Computed values

## orthorhombic Ir3NdSi2 (No. 74)
r2SCAN meta-GGA results
remark: 4f moments left out
net magnetization: 0.00 μB/atom

## AuPb4 (Ccce)
r2SCAN meta-GGA results
net magnetization: 0.00 μB/atom

## rhombohedral ordered LaBr0.25Cl0.75 (No. 166)
r2SCAN+rVV10 results
net magnetization: 0.00 μB/atom

## pyrochlore yttrium hafnate
HSE06 hybrid DFT results
net magnetization: 0.00 μB/atom

## orthorhombic BaS3Sn (No. 62)
HSE06 hybrid DFT results
net magnetization: 0.00 μB/atom

## hexagonal CoFe3Hf2 (No. 194)
r2SCAN meta-GGA results
net magnetization: 1.21 μB/atom

## SrSn3Sb4 (Pnma)
r2SCAN+rVV10 results
net magnetization: 0.00 μB/atom

## monoclinic B3V (No. 12)
r2SCAN meta-GGA results
net magnetization: 0.00 μB/atom

## tetragonal ErPt5Si (No. 123)
r2SCAN meta-GGA results
remark: 4f moments left out
net magnetization: 0.00 μB/atom

## monoclinic Cu2HgS2Se2Sn (No. 5)
HSE06 hybrid DFT results
net magnetization: 0.00 μB/atom

## tetragonal ordered Ga0.5Al0.5Sb (No. 122)
HSE06+D3 results
net magnetization: 0.00 μB/atom

## tetragonal As8Co8LaPr3 (No. 123)
r2SCAN meta-GGA results
remark: 4f moments left out; the magnetic order is undecided
net magnetization: 0.00 μB/atom

## rock-salt calcium monotelluride
r2SCAN meta-GGA results
net magnetization: 0.00 μB/atom

## monoclinic AgCrP2Se6 (No. 15)
r2SCAN+rVV10 results
remark: the magnetic order is undecided
net magnetization: 0.00 μB/atom

## perovskite strontium metagermanate
r2SCANh results
net magnetization: 0.00 μB/atom

## monoclinic C2IPr2 (No. 15)
r2SCAN+rVV10 results
remark: 4f moments left out
net magnetization: 0.00 μB/atom

## monoclinic HfSe4Ta (No. 12)
r2SCAN+rVV10 results
net magnetization: 0.00 μB/atom

## orthorhombic Cu2Ho6In (No. 71)
r2SCAN meta-GGA results
remark: 4f moments left out
net magnetization: 0.00 μB/atom

## monoclinic Br6Na3Tl (No. 14)
r2SCAN+rVV10 results
net magnetization: 0.00 μB/atom

## CaBeO2 (P3121)
HSE06 hybrid DFT results
net magnetization: 0.00 μB/atom

## monoclinic Cd3SSe2 (No. 9)
r2SCANh results
net magnetization: 0.00 μB/atom

## tetragonal ordered InSb0.75P0.25 (No. 121)
r2SCAN+rVV10 results
net magnetization: 0.00 μB/atom

## orthorhombic Ga2Mo (No. 63)
r2SCAN meta-GGA results
net magnetization: 0.00 μB/atom

## triclinic BGa31O48 (No. 1)
r2SCANh results
net magnetization: 0.00 μB/atom